Calculated properties

Within transition-state theory on rev-vdW-DF2//r²SCAN+rVV10, the reaction HfCl4 → HfCl3* + Cl* at a full inhibitor layer of butanethiol (bound by BuSH → C4H9S* + ½ H2; 5.6 per nm²), less one molecule per cell, on bare Cu(110) (1.08 nm² cell, gas at 10 Pa) (remark: not checked against measurements; from a constrained structure, not a true saddle; the inhibitors move aside, over an unknown barrier; the top may be a constrained point on the way into the layer; with estimated vibrations) is found to have a log10 of the net rate per site in s⁻¹, ignoring competing reactions (150 °C) of -12.4, a log10 of the net rate per site in s⁻¹, ignoring competing reactions (250 °C) of -10.0 and a log10 of the net rate per site in s⁻¹, ignoring competing reactions (350 °C) of -8.4.
The reaction O-H* + Ru(PhEt)(Et-chd) → O-Ru(PhEt)(Et-chd·H)* (Ru(PhEt)(Et-chd) = (1-ethyl-1,4-cyclohexadiene)(ethylbenzene)ruthenium) on wz-CoO(0001) with 5.7 bridging OH nm⁻², as a model of the native oxide on cobalt (simulation cell cross-section 1.40 nm²) was studied in r²SCAN+rVV10 (remark: not checked against measurements), where its reaction energy (from the separated reactants to the adsorbed products) equals -0.59 eV.
The reaction [C9H15N2]* + Hf(NMe2)4 → NMe2* + [C9H15N2]Hf(NMe2)3* (Hf(NMe2)4 = tetrakis(dimethylamido)hafnium) at a full inhibitor layer of 1,3-diisopropylimidazol-2-ylidene (bound by IiPr → C9H15N2* + ½ H2; 1.9 per nm²) on bare (0001) face of ruthenium (supercell area 1.57 nm², p$_{gas}$ = 10 Pa) was studied in transition-state theory on rev-vdW-DF2//r²SCAN+rVV10 (remark: not checked against measurements; from a constrained structure, not a true saddle; with estimated vibrations), where its log10 of the rate constant of the reaction from the adsorbed state in s⁻¹ (250 °C) equals -32.0.
Within r²SCAN+rVV10, the reaction Ge-H* + GeCl4 → Ge-Cl* + GeHCl3 on hydrogen-passivated Si$_{0.5}$Ge$_{0.5}$(100)-(2×1) surface with a single H on every dimer atom (simulation cell cross-section 1.22 nm²) (remark: one random arrangement of the alloy) is found to have a length of the new Ge-Cl bond in the product of 2.19 Å.
Within transition-state theory on HSE06-D3(BJ)//r²SCAN+rVV10, H2O adsorbed on a full inhibitor layer of butyl(dimethylamino)dimethylsilane (bound by SiMe2(nBu)(NMe2) + H* → SiC6H15* + C2H7N; 2.5 per nm²) on amorphous HfO2 with 6.7 OH per nm² (1.19 nm² cell) (remark: r2SCAN+rVV10 missed its lab check on layers' densities and losses; one patch of a glass that a learned potential made) is found to have a Arrhenius activation energy of molecular desorption (250 °C) of 0.82 eV, a log10 of the rate constant of molecular desorption in s⁻¹ (150 °C) of 7.0, a log10 of the rate constant of molecular desorption in s⁻¹ (250 °C) of 8.9, a log10 of the rate constant of molecular desorption in s⁻¹ (350 °C) of 10.1 and a log10 of the rate constant of molecular desorption in s⁻¹ (450 °C) of 11.0.
Mo(CO)6 adsorbed on a full inhibitor layer of octylphosphonic acid (bound by OctPO3H2 + OH* → PC8H18O3* + H2O; 4.1 per nm²), less one molecule per cell, on amorphous SiO2 with 4.1 OH per nm² (1.45 nm² cell) was studied in r²SCAN+rVV10 (remark: one patch of a glass that a learned potential made; the reference layer relaxed to a lower form; the slab has a lower form), where its shortest distance from the molecule's O to an inhibitor's H equals 2.52 Å, its height of the precursor's Mo above the undisturbed layer's top heavy atom equals 1.0 Å and its net Bader charge of the adsorbed molecule equals -0.03 e.
The reaction O-H* + MoCl5 → O-MoCl4* + HCl at a full inhibitor layer of (dimethylamino)trimethylsilane (bound by SiMe3(NMe2) + H* → SiC3H9* + C2H7N; 2.3 per nm²) on rutile SnO$_2$(110) terminated by 4.7 terminal and 4.7 bridging OH groups per nm² (supercell area 1.29 nm², p$_{gas}$ = 10 Pa) was studied in transition-state theory on optB88-vdW//r²SCAN+rVV10 (remark: not checked against measurements; a higher saddle may lie on the way; from a constrained structure, not a true saddle; sensitive to the slab's thickness; with estimated vibrations), where its Arrhenius activation energy of the reaction from the adsorbed state (400 °C) equals 2.02 eV, its log10 of the rate constant of the reaction from the adsorbed state in s⁻¹ (400 °C) equals -3.0 and its log10 of the reaction probability per collision (400 °C) equals -16.9.
The reaction MoCl5 → MoCl4* + Cl* at a full inhibitor layer of 1,2-ethanedithiol (bound by ethanedithiol → C2H5S2* + ½ H2; 3.4 per nm²), less one molecule per cell, on bare (110) face of tungsten (supercell area 1.48 nm², p$_{gas}$ = 10 Pa) was studied in transition-state theory on r²SCAN+rVV10 (remark: not checked against measurements; an unconfirmed saddle; other bonds change too; the inhibitors move aside, over an unknown barrier; with estimated vibrations), where its Arrhenius activation energy of the reaction from the adsorbed state (400 °C) equals 0.23 eV, its log10 of the prefactor of the reaction from the adsorbed state in s⁻¹ (400 °C) equals 13.2, its log10 of the rate constant of the reaction from the adsorbed state in s⁻¹ (400 °C) equals 11.5, its log10 of the reverse rate constant in s⁻¹ (400 °C) equals 9.1 and its log10 of the forward rate per site in s⁻¹, ignoring the reverse reaction (400 °C) equals 4.1.
Within r²SCAN+rVV10, the reaction [I]* + Ru(EtCp)2 → EtCp* + [I]Ru(EtCp) (Ru(EtCp)2 = bis(ethylcyclopentadienyl)ruthenium) at a full inhibitor layer of iodoethane (bound by EtI → C2H5* + I*; 1.7 per nm²) on bare TiN(100) (1.78 nm² cell) (remark: not checked against measurements) is found to have a reaction energy (from the separated reactants to the separated products) of 2.00 eV.
The reaction O-H* + RuCp2 → O-Ru(C5H5)* + CpH (RuCp2 = bis(cyclopentadienyl)ruthenium) on amorphous InGaZnO$_4$ with 6.9 OH/nm² (supercell area 1.16 nm², p$_{gas}$ = 10 Pa) was studied in transition-state theory on rev-vdW-DF2//r²SCAN+rVV10 (remark: this method missed its lab check on sticking probabilities; one patch of a glass that a learned potential made; the slab has a lower form; with estimated vibrations), where its log10 of the rate constant of the reaction from the adsorbed state in s⁻¹ (250 °C) equals -5.2.
The reaction O-H* + Si(nPr)Cl3 → O-Si(nPr)Cl2* + HCl (Si(nPr)Cl3 = trichloro(propyl)silane) on amorphous Al$_2$O$_3$ with 7.2 OH/nm² (simulation cell cross-section 1.11 nm²) was studied in rev-vdW-DF2//r²SCAN+rVV10 (remark: r2SCAN+rVV10 missed its lab check on barriers; a lower path may exist; an adduct forms first, over the path's highest saddle; one patch of a glass that a learned potential made; the slab has a lower form), where its transition-state energy of an earlier step on adsorption (relative to the separated reactants) equals -0.44 eV.
Within transition-state theory on optB88-vdW//r²SCAN+rVV10, the reaction MoCl5 → MoCl4* + Cl* at a full inhibitor layer of (dimethylamino)trimethylsilane (bound by SiMe3(NMe2) → SiC5H14N* + ½ H2; 2.0 per nm²), less one molecule per cell, on bare Rh(111) (0.99 nm² cell, gas at 10 Pa) (remark: not checked against measurements; its electronic state is in doubt; r2SCAN+rVV10's magnetism here may be an artefact; with estimated vibrations) is found to have a log10 of the net rate per site in s⁻¹, ignoring competing reactions (250 °C) of 4.1, a log10 of the net rate per site in s⁻¹, ignoring competing reactions (400 °C) of 4.1 and a log10 of the net rate per site in s⁻¹, ignoring competing reactions (550 °C) of 4.0.
HfCl4 adsorbed on a full inhibitor layer of phenol (bound by phenol → C6H5O* + H*; 1.7 per nm²), less one molecule per cell, on amorphous Si$_3$N$_4$ surface with 4.3 NH$_2$ nm⁻² and 4.3 NH nm⁻² (supercell area 1.16 nm², p$_{gas}$ = 10 Pa) was studied in transition-state theory on optB88-vdW//r²SCAN+rVV10 (remark: not checked against measurements; one patch of a glass that a learned potential made; the slab has a lower form; with estimated vibrations), where its log10 of the equilibrium fractional coverage by the intact molecule, ignoring reactions (250 °C) equals 0.0.
The reaction C4H9S* + H2 → BuSH + H* at a full inhibitor layer of butanethiol (bound by BuSH → C4H9S* + ½ H2; 5.9 per nm²) on bare (110) face of molybdenum (simulation cell cross-section 1.54 nm²) was studied in RPBE//r²SCAN+rVV10 (remark: r2SCAN+rVV10 missed its lab check on layers' densities and losses; a higher saddle may lie on the way), where its transition-state energy (relative to the separated reactants) equals 1.08 eV.
Within transition-state theory on optB88-vdW//r²SCAN+rVV10, H2 adsorbed on hydroxylated monoclinic ZrO2(-111), with 4.5 bridging OH per nm², carrying the product of O-H* + RuCpEt(CO)2 → O-RuEt(CO)2* + CpH (1.33 nm² cell, gas at 10 Pa) (remark: not checked against measurements; the reference surface relaxed to a lower form) is found to have a log10 of the equilibrium fractional coverage by the intact molecule, ignoring reactions (250 °C) of -7.2.
HfCl4 adsorbed on a full inhibitor layer of pyridine (bound by pyridine → C5H4N* + ½ H2; 5.2 per nm²) on pristine cubic TaN(100), distorted (simulation cell cross-section 1.54 nm²) was studied in rev-vdW-DF2//r²SCAN+rVV10 (remark: not checked against measurements; its electronic state is in doubt; the ideal slab's distortion is peculiar to this cell; the reference layer relaxed to a lower form), where its molecular adsorption energy (negative if bound) equals -0.34 eV.
Within transition-state theory on optB88-vdW//r²SCAN+rVV10, the reaction [C6H5N]H* + CoCp(CO)2 → [C6H5N]Co(CO)2* + CpH (CoCp(CO)2 = dicarbonyl(cyclopentadienyl)cobalt) at a full inhibitor layer of aniline (bound by aniline → C6H6N* + ½ H2; 2.0 per nm²) on bare (0001) face of cobalt (supercell area 1.47 nm², p$_{gas}$ = 10 Pa) (remark: not checked against measurements; with estimated vibrations) is found to have a log10 of the rate constant of the reaction from the adsorbed state in s⁻¹ (250 °C) of -2.2.
H2O adsorbed on a full inhibitor layer of 3-hexyne (bound by hexyne + H* → C6H11*; 2.7 per nm²) on model native oxide of W: a-WO$_3$, 4.1 OH nm⁻² (simulation cell cross-section 1.46 nm²) was studied in r²SCAN+rVV10 (remark: one patch of a glass that a learned potential made), where its change in the cell's dipole moment on adsorption (positive if its positive end points outward) equals -0.11 e Å, its zero-point correction to the adsorption energy equals 0.08 eV and its harmonic entropy of adsorption (250 °C, 1 bar) equals -133 J/(mol K).
Within r²SCAN+rVV10, the reaction [C2H3O2]* + MoCl5 → Cl* + [C2H3O2]MoCl4* at a full inhibitor layer of acetic acid (bound by AcOH + OH* → C2H3O2* + H2O; 4.1 per nm²) on native oxide of molybdenum, modeled as amorphous MoO$_3$ with 4.1 OH per nm² (simulation cell cross-section 1.46 nm²) (remark: not checked against measurements; a structure isn't fully relaxed; one patch of a glass that a learned potential made; the reference layer relaxed to a lower form) is found to have a reaction energy (from the separated reactants to the adsorbed products) of -1.08 eV.
The reaction O-[C3H9Si]* + HfCl4 → O-HfCl3* + [C3H9Si]Cl at a full inhibitor layer of (dimethylamino)trimethylsilane (bound by SiMe3(NMe2) + H* → SiC3H9* + C2H7N; 3.4 per nm²), less one molecule per cell, on Si(100)-(2×1), with one OH and one H on each dimer, and every OH on the same side of the row (1.18 nm² cell, gas at 10 Pa) was studied in transition-state theory on optB88-vdW//r²SCAN+rVV10 (remark: not checked against measurements; with estimated vibrations), where its log10 of the net rate per site in s⁻¹, ignoring competing reactions (150 °C) equals -13.1, its log10 of the net rate per site in s⁻¹, ignoring competing reactions (250 °C) equals -10.9 and its log10 of the net rate per site in s⁻¹, ignoring competing reactions (350 °C) equals -9.3.